Q: What does r2SCAN+rVV10 give for C8H12HgN2S2 [C2/c]?
A: The V/N is 10.2 Å³/atom.